Simulation summary

When Sc2Y in R-3m is calculated with r²SCAN, the heat of formation is 0.05 eV per atom.
We ran SevenNet-0 (machine-learned potential) on MgLaPt2Zn2 in P-3m1 and found that its frequency of the lowest Γ-point optical mode (negative values denote imaginary frequencies) is 48.86 cm⁻¹.
We ran DD-RSH-CAM on Bi2Na2O2SSe in P4mm (+1.5% axial strain along [001] at fixed cross-section) and found that its calculated band-gap energy is 1.90 eV.
We ran GGA-PBEsol on Zn5SSe4 in I-4m2 and found that its hole effective mass m_h* harmonically averaged over directions is 0.263 mₑ, its G_Hill is 29.87 GPa, its VRH-averaged elastic modulus E is 78.10 GPa, its elastic modulus C11 is 115.4 GPa and its elastic modulus C12 is 32.54 GPa.
When Ni2LaB2 in C2/c is calculated with OFR2, the near-Fermi-level density of states (DOS, window half-width ≈ 0.2 eV) is 0.500 states/eV per atom.
We ran HSE on double perovskite WMgBa2O6 and found that its calculated minimum direct band gap is 4.387 eV.
When MnSi in Pm-3m is calculated with DFT-LDA, the heat of formation is -0.46 eV per atom. As measured, MnSi (P213) has a formation enthalpy of -14.48 kcal/mol, or -0.314 eV/atom (298 K).
When Y3As2Bi in P-3m1 is calculated with PET-OMat-S (machine-learned potential), the frequency of the lowest Γ-point optical mode (negative values denote imaginary frequencies) is 77.67 cm⁻¹.
When SnGeSi2O8 in Immm is calculated with GGA-PBEsol, the hole effective mass m_h* harmonically averaged over directions is 1.315 mₑ, the G_Hill is 139.9 GPa, the VRH-averaged elastic modulus E is 353.1 GPa, the ν_H is 0.262 and the isotropic aggregate V_P is 8.811 km/s.
When IrPd5Mo2 in Amm2 (strained +2.25% in shear between [100] and [001]) is calculated with r²SCAN, the mean nearest-neighbor separation is 2.670 angstrom, the minimum distance from Mo to its nearest neighbors is 2.650 angstrom and the largest Mo–ligand distance in the first coordination shell is 2.805 angstrom.
When Cu2BaSi in R-3m is calculated with HSE, the near-Fermi-level density of states (DOS, window half-width ≈ 0.2 eV) is 0.278 states/eV per atom, the average electron speed at the Fermi level is 6.937 10⁵ m/s, the G_Hill is 28.33 GPa, the VRH-averaged elastic modulus E is 73.08 GPa, the elastic modulus C11 is 136.1 GPa and the elastic modulus C12 is 41.86 GPa.
When MoN2 in P-6m2 is calculated with DFT-LDA, the volume per atom is 9.2 Å³ per atom.